Simulation summary

Cu2Ag5 (C2/m) / r2SCAN / interband ε$_2$ at 0.5 eV: 24 / interband ε$_2$ at 0.75 eV: 9.8 / interband ε$_2$ at 1 eV: 3.6 / interband ε$_2$ at 1.25 eV: 1.9 / interband ε$_2$ at 1.5 eV: 1.3 / interband ε$_2$ at 2 eV: 1.8